DFT results

compound; system; functional; remark; result
clean copper (111) surface; bis(diethylamino)silane adsorbed, 1.48 nm² surface unit cell, gas-phase pressure of 10 Pa; transition-state theory on rev-vdW-DF2//r²SCAN+rVV10; this method missed its lab check on desorption; log10 of the equilibrium fractional coverage by the intact molecule at 250 °C, ignoring reactions -4.5
c-CeO2(110) (fluorite, Fm-3m, free-standing slab, 5 cation layers); clean surface; r²SCAN+rVV10; this method missed its lab check; "surface relaxation of the metal-layer spacing d_1,2 compared with the bulk crystal (first layer outermost, mean of both surfaces) -12.0 %; surface relaxation of the metal-layer spacing d_2,3 compared with the bulk crystal (first layer outermost, mean of both surfaces) 4.0 %"